Calculated properties

Q: What does r²SCAN molecular dynamics give for the recoil ejection of Al from the surface of clean AlN(10-10) (25° off-normal (outward) kick at a random open azimuth on the Al atom 0.21 Å under the highest atom, 3-fold Al-N bonded to the surface, 0.93 nm² surface cell at 0 K) (remark: not checked against measurements)?
A: The estimated residual outward kinetic energy of Al after escape, for a recoil energy of 15.51 eV is 0.36 eV, the estimated residual outward kinetic energy of Al after escape, for a recoil energy of 16.37 eV is 1.04 eV and the estimated residual outward kinetic energy of Al after escape, for a recoil energy of 18.45 eV is 2.78 eV.